1. monoclinic TaW$_3$Mo$_3$ (Cm): EAM (force field) frequency of the lowest Γ-point optical mode (negative values denote imaginary frequencies) 88.48 1/cm
2. trigonal YLuO$_3$ (P3m1), biaxially strained by +2.4% in the (0001) plane: DFT (PBE) frequency of the lowest Γ-point optical mode (negative values denote imaginary frequencies) 115.2 1/cm, one-third of the trace of the high-frequency dielectric tensor 4.388, directionally averaged long-wavelength refractive index 2.095, Δn (n$_e$ − n$_o$) -0.021